[DFT-r2SCAN] Lu4Cu3Ag (space group Im-3m), (321) surface: surface energy = 1.4 J/m²
[DFT-r2SCAN] praseodymium platinum antimonide (PrPtSb) (space group P6_3mc, No. 186), (10-12)-oriented surface: surface energy = 0.9 J/m²